Simulation summary

Fe2AlO4 in I-4m2, no. 119
functional: r²SCAN+U shifted to the HSE06 gap
n(E ⊥ c) at 589 nm: 1.51
c-axis refractive index at 589 nm: 2.11

Na2Ca3HfO6 in C2/m
functional: r²SCAN shifted to the HSE06 gap
refractive index n_b at 589 nm: 1.84
RI at 589 nm (vibration direction 7° from a): 1.85
589 nm index of refraction with vibration direction nearly normal to (001): 1.87

K3ICl2 in P-3m1, no. 164
functional: r²SCAN shifted to the HSE06 gap+SOC
n(E ⊥ c) at 589 nm: 1.65
c-axis refractive index at 589 nm: 1.66

orthorhombic germanium monosulfide in Pnma, no. 62
functional: r²SCAN+rVV10 shifted to the HSE06 gap
refractive index at 589 nm for light polarized along a: 3.87
refractive index n_b at 589 nm: 3.69
c-axis refractive index at 589 nm: 3.67
expt.: refractive index 3.267 (at 589 nm), refractive index 3.48 (at 589 nm)

SrYCu2O5 in P4/mmm, no. 123
functional: r²SCAN shifted to the HSE06 gap
n(E ⊥ c) at 589 nm: 4.36
c-axis refractive index at 589 nm: 6.20

K4TlLa3S8 in R-3m, no. 166
functional: r²SCAN+rVV10 shifted to the HSE06 gap
n(E ⊥ c) at 589 nm: 2.52
c-axis refractive index at 589 nm: 2.33

Pb6WO6(BO3)2 in Cmcm, no. 63
functional: r²SCAN+rVV10 shifted to the HSE06 gap
refractive index at 589 nm for light polarized along a: 2.24
refractive index n_b at 589 nm: 2.22
c-axis refractive index at 589 nm: 2.23

Cs2PoF6 in P-3m1, no. 164
functional: r²SCAN shifted to the HSE06 gap+SOC
n(E ⊥ c) at 589 nm: 1.66
c-axis refractive index at 589 nm: 1.64